According to DFT-r2SCAN, a P-for-Si substitution paired with an interstitial F atom in quartz (silica) in P3221 (charge +1, C1 symmetry, local vibrational mode: the only one, mainly a stretch of O-P) (remark: may lie within the host's longitudinal optical band) has a fractional contribution to the kinetic energy of the mode from one oxygen atom located 1.51 Å from the defect phosphorus of 0.46, a kinetic energy distribution (KED) fraction for the P atom in the defect of 0.15 and a kinetic energy distribution (KED) fraction for one oxygen atom in the vicinity of the defect of 0.08.
At the DFT-r2SCAN level, the C self-interstitial paired with an interstitial O atom in 4H-silicon carbide (4H polytype, charge +1, Cs symmetry, local vibrational mode: the 2nd highest of 4, shared by the defect's C and O) shows a kinetic energy distribution (KED) fraction for the C atom in the defect of 0.46, a kinetic energy fraction of the mode localized on a C neighbor at 1.47 Å from the defect O of 0.34, a kinetic energy distribution (KED) fraction for the O atom in the defect of 0.10, a kinetic energy fraction of the mode localized on a Si neighbor at 1.72 Å from the defect C of 0.06 and an angle between the c axis and the displacement of the defect C atom of 77 degrees.
At the DFT-r2SCAN level, Bi on Si's site next to C on Si's site in diamond cubic Si in Fd-3m (charge -1, Cs but nearly C3v symmetry, local vibrational mode: the highest of 2) shows a kinetic energy distribution (KED) fraction for the C atom in the defect of 0.81, a mode KE fraction on one Si at 1.88 Å from defect C (higher of 2 values) of 0.09, a squared amplitude of the normalised mass-weighted eigenvector on a Si atom 1.88 Å from the defect C, smaller of 2 such values of 0.09 and a displacement angle θ relative to ⟨110⟩ (defect C) of 0 degrees.
According to DFT-r2SCAN, a C-for-O substitution paired with a Si-for-Zr substitution in monoclinic zirconia in P21/c (charge +4, at a 3-fold site of O, C1 symmetry, local vibrational mode: the highest of 3, mainly a stretch of O-C) has a kinetic energy distribution (KED) fraction for the C atom in the defect of 0.63 and a fractional contribution to the kinetic energy of the mode from one oxygen atom located 1.26 Å from the defect carbon of 0.36.
According to DFT-r2SCAN, Mg on Si's site next to Si on N's site in β-Si3N4 in P63/m (charge -2, C1 but nearly Cs symmetry, local vibrational mode: the 2nd highest of 4 found about its light atoms, mostly of atoms other than the defect's Mg) (remark: further local modes may be missing) has a proportion of the vibrational mode's kinetic energy carried by an N neighbour 1.94 Å away from the Mg of the defect (greater share of 2 such neighbours) of 0.45, a kinetic energy distribution (KED) fraction for the more weakly contributing of 2 N atoms located 1.94 Å from the defect Mg of 0.27, a normalized kinetic energy distribution (KED) weight of the Si atom contributing most to the mode out of 3 nearby of 0.05, a fraction of the mode's kinetic energy on a nearby Si atom (2nd largest contribution among 3 such atoms) of 0.05 and a squared amplitude of the normalized mass-weighted eigenvector on a nearby Si atom (3rd largest value among 3 such atoms) of 0.03.
At the DFT-r2SCAN level, a F-for-O substitution paired with an interstitial H atom in m-hafnium oxide (charge 0, at a 3-fold site of O, C1 symmetry, local vibrational mode: the 3rd highest of 3) shows a kinetic energy distribution (KED) fraction for the H atom in the defect of 0.82, a fractional contribution to the kinetic energy of the mode from one oxygen atom located 2.19 Å from the defect hydrogen of 0.07 and a fractional contribution to the kinetic energy of the mode from one oxygen atom located 2.25 Å from the defect hydrogen of 0.06.
At the DFT-r2SCAN level, an interstitial F atom paired with an interstitial O atom in zinc-blende Si0.5Ge0.5 in F-43m (an ordered alloy, charge -1, Cs symmetry, local vibrational mode: the 7th highest of 7 found about its light atoms, in a phonon gap) (remark: the defect has a further local mode, which wasn't calculated) shows a kinetic energy distribution (KED) fraction for the F atom in the defect of 0.39, a fraction of the mode's kinetic energy on a nearby Ge atom (larger contribution of 2 such atoms) of 0.15, a fraction of the mode's kinetic energy on a nearby Ge atom (smaller contribution of 2 such atoms) of 0.05, a kinetic energy distribution (KED) fraction for the O atom in the defect of 0.03 and a displacement angle θ relative to ⟨110⟩ (defect F) of 11 degrees.
At the DFT-r2SCAN level, La on Al's site next to interstitial H in α-Al2O3 in R-3c (charge -1, C1 symmetry, local vibrational mode: the 2nd highest of 3) shows a kinetic energy distribution (KED) fraction for the H atom in the defect of 0.95, a fractional contribution to the kinetic energy of the mode from one oxygen atom located 2.10 Å from the defect hydrogen of 0.02 and an angle between the c axis and the displacement of the defect H atom of 79 degrees.
According to DFT-r2SCAN, a C-for-O substitution paired with an interstitial H atom in bixbyite indium oxide (charge +1, C1 symmetry, local vibrational mode: the highest of 6, mainly a stretch of C-H) has a kinetic energy distribution (KED) fraction for the H atom in the defect of 0.93, a kinetic energy distribution (KED) fraction for the C atom in the defect of 0.07 and a displacement angle θ relative to ⟨110⟩ (defect H) of 20 degrees.
At the DFT-r2SCAN level, a B substitutional paired with an interstitial H atom in diamond-cubic germanium in Fd-3m (at the measured lattice, charge 0, C3v symmetry, local vibrational mode: the 4th highest of 4, a bend or wag of H across its bond to B, 2-fold degenerate) shows a kinetic energy distribution (KED) fraction for the H atom in the defect of 0.89 and a kinetic energy distribution (KED) fraction for the B atom in the defect of 0.07.
At the DFT-r2SCAN level, an O vacancy defect paired with an interstitial H atom in ordered Hf0.5Zr0.5O2 in Pc (polar orthorhombic phase, Hf and Zr in alternate (001) planes, charge -2, at a 3-fold site of O, C1 symmetry, local vibrational mode: the 2nd highest of 2) shows a kinetic energy distribution (KED) fraction for the H atom in the defect of 0.98.
According to DFT-r2SCAN, an interstitial H atom paired with the N self-interstitial in hexagonal gallium nitride (charge +1, C1 symmetry, local vibrational mode: the 2nd highest of 7, a bend or wag of H across its bond to N) has a kinetic energy distribution (KED) fraction for the H atom in the defect of 0.88, a normalised kinetic energy distribution (KED) weight in the mode for a neighbouring N atom 1.34 Å away from the defect's N of 0.07, a kinetic energy distribution (KED) fraction for the N atom in the defect of 0.04 and an angle between the c axis and the displacement of the defect H atom of 55 degrees.
At the DFT-r2SCAN level, a N-on-O antisite paired with an O vacancy defect in sinoite (disilicon dinitride oxide) (charge -1, Cs symmetry, local vibrational mode: the highest of 2, an asymmetric Si-N-Si stretch) (remark: the structure may be metastable in r2SCAN) shows a kinetic energy distribution (KED) fraction for the N atom in the defect of 0.76, a mode KE fraction on one Si at 1.62 Å from defect N (higher of 2 values) of 0.09 and a squared amplitude of the normalised mass-weighted eigenvector on a Si atom 1.62 Å from the defect N, smaller of 2 such values of 0.09.
According to DFT-r2SCAN, interstitial N in wurtzite AlN in P63mc (charge +1, Cs symmetry, local vibrational mode: the only one, mainly a stretch of N-N) has a kinetic energy distribution (KED) fraction for the N atom in the defect of 0.51, a normalised kinetic energy distribution (KED) weight in the mode for a neighbouring N atom 1.27 Å away from the defect's N of 0.49 and an angle between the c axis and the displacement of the defect N atom of 52 degrees.
At the DFT-r2SCAN level, a S-for-As substitution paired with a Si-for-As substitution in zinc-blende gallium arsenide in F-43m (charge 0, Cs symmetry, local vibrational mode: the 3rd highest of 3, mainly a stretch of Ga-Si) shows a kinetic energy distribution (KED) fraction for the Si atom in the defect of 0.78, a kinetic energy fraction of the mode localized on a Ga neighbor at 2.39 Å from the defect Si of 0.14, a kinetic energy fraction of the mode localized on a Ga neighbor at 2.37 Å from the defect Si of 0.06 and a displacement angle θ relative to ⟨111⟩ (defect Si) of 17 degrees.
According to DFT-r2SCAN, a Si-on-Hf antisite in hafnon (hafnium silicate) (charge 0, Cs symmetry, local vibrational mode: the 4th highest of 4, mostly of atoms other than the defect's Si, in a phonon gap) (remark: the structure may be metastable in r2SCAN; may lie within the host's longitudinal optical band) has a fractional contribution to the kinetic energy of the mode from one oxygen atom located 1.74 Å from the defect silicon of 0.53, a fractional contribution to the mode kinetic energy from one Si neighbor 2.55 Å from the defect's Si of 0.12, a fractional contribution to the kinetic energy of the mode from one oxygen atom located 1.89 Å from the defect silicon of 0.09, a kinetic energy distribution (KED) fraction for the Si atom in the defect of 0.04, a proportion of the vibrational mode's kinetic energy carried by an O neighbour 1.79 Å away from the Si of the defect (greater share of 2 such neighbours) of 0.02 and a kinetic energy distribution (KED) fraction for the more weakly contributing of 2 O atoms located 1.79 Å from the defect Si of 0.02.